DFT results

reaction Rh(MeCp)* → Rh(cyclo[C(CH2)CHCHCHCH])* + H* on Rh(111) by harmonic transition-state theory on rev-vdW-DF2 (remark: this method missed its lab check on barriers; an adsorbate's ring lies on the surface, and has nearly left its metal) -> log10 of the backward rate constant in site⁻¹ s⁻¹ at 300 °C and unit coverages 4.2
N2 dissociation (N2* → 2 N*) on Ir(111) with 7.8 preadsorbed NH per nm², slab area 1.03 × 10⁻¹⁴ cm² per cell by harmonic transition-state theory on r²SCAN+rVV10//rev-vdW-DF2 (remark: the same calculation in rev-vdW-DF2 missed its lab check on clean surfaces' barriers; the layer has a lower arrangement that the search missed; the layer rearranges into a higher form than its reference, and a lower one may exist) -> log10 of the backward rate constant in site⁻¹ s⁻¹ at 300 °C and unit coverages -4.5, common logarithm of the reaction probability per surface collision from the gas phase at 300 °C, layer blocking not included -30.4
surface reaction Ru(TMM)(CO)3(ads) → Ru(CO)3(ads) + TMM(ads) on Ru(0001), tmm: trimethylenemethane by harmonic transition-state theory on rev-vdW-DF2 (remark: this method missed its lab check on barriers; a ligand is bound by another atom than usual; DFT didn't follow the whole path) -> log10 of the backward rate constant in site⁻¹ s⁻¹ at 300 °C and unit coverages -0.4
the reaction CoH(PF2)* → Co(PF2)* + H* on Al/Co-terminated CoAl(110) by harmonic transition-state theory on rev-vdW-DF2 (remark: this method missed its lab check on barriers; a ligand is bound by another atom than usual) -> log10 of the backward rate constant in site⁻¹ s⁻¹ at 300 °C and unit coverages 11.5
decomposition CH3OH* → CH3* + OH* at 2.3 (Cp) nm⁻² precoverage on Mo(110), slab area 1.75 × 10⁻¹⁴ cm² per cell by harmonic transition-state theory on RPBE//rev-vdW-DF2 -> log10 of the backward rate constant in site⁻¹ s⁻¹ at 300 °C and unit coverages -6.7
cleavage of adsorbed SiH2I2 to adsorbed SiH2I plus adsorbed I on Ni-terminated δ-Ni2Si(100) (b < a < c) precovered to 22.9 Ni per nm², slab area 1.05 × 10⁻¹⁴ cm² per cell by harmonic transition-state theory on rev-vdW-DF2 (remark: this method missed its lab check on clean surfaces' barriers; an adsorbed state may be short-lived; the saddle is mainly another motion than the bond's breaking; further bonds break past the saddle) -> log10 of the backward rate constant in site⁻¹ s⁻¹ at 300 °C and unit coverages -9.5
the reaction CHC* → C2* + H* on Si-terminated NbSi2(10-12) precovered with 11.7 Si per nm², 1.53 nm² cell by harmonic transition-state theory on r²SCAN+rVV10//rev-vdW-DF2 (remark: the same calculation in rev-vdW-DF2 missed its lab check on clean surfaces' barriers; the surface itself rearranges; the layer rearranges into a lower form than its reference; the layer has a lower arrangement that the search missed; the barrier may be too high, as the path starts above the reactants' lowest state; a lower path, on which other bonds change too, may exist) -> log10 of the backward rate constant in site⁻¹ s⁻¹ at 300 °C and unit coverages -1.9
the reaction HMe-amd* → Me-amd* + H* on Co(0001), HMe-amd: N,N'-dimethylacetamidine, Me-amd: N,N'-dimethylacetamidinate by harmonic transition-state theory on RPBE//rev-vdW-DF2 -> log10 of the backward rate constant in site⁻¹ s⁻¹ at 300 °C and unit coverages 6.3, reactive sticking coefficient at 300 °C (log10) -9.1
SiHI2* dissociation into SiI2* and H* on Si-terminated Mo3Si(110) with 14.8 preadsorbed F atoms per nm², slab area 1.35 × 10⁻¹⁴ cm² per cell by harmonic transition-state theory on RPBE//rev-vdW-DF2 (remark: the surface itself rearranges; the layer rearranges into a lower form than its reference; the layer has a lower arrangement that the search missed; the layer rearranges into a higher form than its reference, and a lower one may exist; may include a further rebuilding of the surface) -> log10 of the backward rate constant in site⁻¹ s⁻¹ at 300 °C and unit coverages 2.6
bond scission step SiH2I2* → SiHI2* + H* on the Co/Si-terminated (100) facet of CoSi at an initial coverage of 8.5 Cl* per nm², slab area 1.17 × 10⁻¹⁴ cm² per cell by harmonic transition-state theory on optB88-vdW//rev-vdW-DF2 (remark: the same calculation in rev-vdW-DF2 missed its lab check on clean surfaces' barriers; the surface itself rearranges; the layer rearranges into a higher form than its reference, and a lower one may exist) -> log10 of the backward rate constant in site⁻¹ s⁻¹ at 300 °C and unit coverages 8.4
WSi2(112) surface reaction HCN* → CH* + N* (tetragonal structure, Si-terminated slab, 12.1 at./nm² of preadsorbed N), slab area 1.24 × 10⁻¹⁴ cm² per cell by harmonic transition-state theory on RPBE//rev-vdW-DF2 (remark: the surface itself rearranges; the layer rearranges into a higher form than its reference, and a lower one may exist; the layer has a lower arrangement that the search missed; the barrier may be too high, as the path starts above the reactants' lowest state; the saddle has no imaginary mode on a rigid slab; counts from the reactant's rearranged layer; the top may be too high, as its layer is in a higher form than the reactant's; may include a further rebuilding of the surface; a lower path, on which other bonds change too, may exist; the barrier may be too low, as DFT didn't follow the whole path) -> log10 of the backward rate constant in site⁻¹ s⁻¹ at 300 °C and unit coverages -4.8
dissociation of adsorbed AlH(CH3)2 into adsorbed AlH(CH3) and CH3 on the Al-terminated (001) surface of θ-CuAl2 carrying 2.2 1-dimethylamino-2-propoxide (dmap) ligands per nm², 1.83 nm² cell, dmap: 1-dimethylamino-2-propoxide by harmonic transition-state theory on optB88-vdW//rev-vdW-DF2 (remark: the same calculation in rev-vdW-DF2 missed its lab check on clean surfaces' barriers; the surface itself rearranges; the layer rearranges into a higher form than its reference, and a lower one may exist) -> log10 of the backward rate constant in site⁻¹ s⁻¹ at 300 °C and unit coverages 5.0, common logarithm of the reaction probability per surface collision from the gas phase at 300 °C, layer blocking not included -0.7
SiI3OCH(CH3)2(ads) → SiI2OCH(CH3)2(ads) + I(ads) on C54-TiSi2(131) (Si/Ti termination, a < b < c) by harmonic transition-state theory on optB88-vdW//rev-vdW-DF2 (remark: the same calculation in rev-vdW-DF2 missed its lab check on barriers; it probably has a faster way to split) -> log10 of the backward rate constant in site⁻¹ s⁻¹ at 300 °C and unit coverages 1.1, reactive sticking coefficient at 300 °C (log10) 0.0
surface step SiH4* + Br* → SiH3* + HBr* on the Si-terminated (112) surface of tetragonal MoSi2 with 6.5 pre-adsorbed Br per nm², slab area 1.24 × 10⁻¹⁴ cm² per cell by harmonic transition-state theory on r²SCAN+rVV10//rev-vdW-DF2 (remark: the same calculation in rev-vdW-DF2 missed its lab check on clean surfaces' barriers; the surface itself rearranges; the layer rearranges into a higher form than its reference, and a lower one may exist; the layer has a lower arrangement that the search missed) -> log10 of the backward rate constant in site⁻¹ s⁻¹ at 300 °C and unit coverages 1.7
reaction SiH4* + Cl* → SiH3* + HCl* on Ru/Si-terminated CsCl-type RuSi(110) precovered with 7.2 Cl per nm², slab area 0.97 × 10⁻¹⁴ cm² per cell by harmonic transition-state theory on RPBE//rev-vdW-DF2 (remark: an adsorbed state may be short-lived; the surface itself rearranges; the layer rearranges into a higher form than its reference, and a lower one may exist) -> log10 of the backward rate constant in site⁻¹ s⁻¹ at 300 °C and unit coverages 3.6
surface reaction SiH2Br(ads) → SiH2(ads) + Br(ads) on ScSi(010) with mixed Sc/Si termination (c < a < b) by harmonic transition-state theory on rev-vdW-DF2 (remark: this method missed its lab check on barriers; no saddle was found on the path) -> log10 of the backward rate constant in site⁻¹ s⁻¹ at 300 °C and unit coverages 6.6